{"compound": "Pb2ZrTiO6", "space_group": "I4/m", "system": "-0.8% biaxial strain in the (001) plane", "method": "PET-OMat-S (machine-learned potential)", "strain energy per atom [meV per atom]": 1.411, "avg. in-plane stress (+ = tension) [GPa]": -2.118}
{"compound": "RhSb3", "space_group": "Im-3", "system": "+1.2% biaxial strain in the (001) plane", "method": "DFT (LDA)", "strain energy per atom [meV per atom]": 4.735, "avg. in-plane stress (+ = tension) [GPa]": 2.601}